{"formula": "PdAg3", "sg": "Pmmn", "case": "(100) surface, 11.6 Å film", "xc": "DFT-r2SCAN", "average nearest-neighbor distance ⟨dNN⟩ [Å]": 2.822, "distance between the top and bottom atomic planes of the slab [Å]": 9.406, "shortest interatomic distance [Å]": 2.802}